{"compound": "Sr2AuSn", "space_group": "P21/m", "method": "r2SCAN", "electrons per atom (filled shells, Au 5d)": 9.8, "band centre from the Fermi level (filled shells, Au 5d) [eV]": -4.42, "electrons per atom (filled shells, Sn 5s)": 1.7, "band centre from the Fermi level (filled shells, Sn 5s) [eV]": -7.02, "electrons per atom (filled shells, Sn 5p)": 4.0, "band centre from the Fermi level (filled shells, Sn 5p) [eV]": -1.49}
{"compound": "C₁₆H₁₂CoN₂O₄", "space_group": "Cc", "method": "r2SCAN+rVV10", "bulk over shear modulus": 3.64, "longitudinal sound speed [km/s]": 4.03, "transverse sound speed [km/s]": 1.81, "mean sound speed [km/s]": 2.04, "Debye temperature [K]": 277, "minimum lattice thermal conductivity [W/(m K)]": 0.89}
{"compound": "K₂AgBr₄", "space_group": "P4/mmm", "method": "r2SCAN+rVV10", "mean Bader basin volume (K) [Å³]": 21.1, "mean Bader basin volume (Ag) [Å³]": 23.5, "mean Bader basin volume (Br) [Å³]": 38.5}
{"compound": "Bi₃AlSb₂O₁₁", "space_group": "Pc", "method": "r2SCAN", "hole mass (along b) [m_e]": 5.2, "hole mass (at 9° from the normal to the bc plane) [m_e]": 6.3, "hole mass (at 9° from c) [m_e]": 8.2}
{"compound": "Na₃La₂NdTe₆", "space_group": "C2/m", "method": "HSE06", "remark": "4f levels left out", "calculated band gap [eV]": 1.93}
{"compound": "Sc3Pd12Sn", "space_group": "P4/mmm", "method": "r2SCAN", "mean Bader charge (Sc) [e]": 1.67, "mean Bader charge (Pd) [e]": -0.49, "mean Bader charge (Sn) [e]": 0.88}
{"compound": "Ni₈Ga₂Si", "space_group": "C2/m", "method": "r2SCAN", "interband ε2 (0.5 eV)": 73, "interband ε2 (0.75 eV)": 49, "interband ε2 (1 eV)": 39, "interband ε2 (1.25 eV)": 33, "interband ε2 (1.5 eV)": 25, "interband ε2 (2 eV)": 16}
{"compound": "YSc₄Zr", "space_group": "Amm2", "method": "r2SCAN", "resistivity times mean free path along worst axis [×10⁻¹⁶ Ω m²]": 55.9}